Within RPBE//rev-vdW-DF2, the reaction AlClF2* → AlF2* + Cl* on Al-terminated D023-ZrAl3(110) is found to have an Ea from the adsorbed reactant of 0.27 eV and an energy of the activated complex relative to the reactant in the gas phase of -1.41 eV.